rev-vdW-DF2 run on MoCl₄* → MoCl₃* + Cl* on Mo(321) already carrying 5.4 × 10¹⁴ Al adatoms/cm², slab area 1.11 × 10⁻¹⁴ cm² per cell (remark: this method missed its lab check on clean surfaces' barriers; it may split as it lands) finished: activation barrier from the adsorbed reactant = 0.10 eV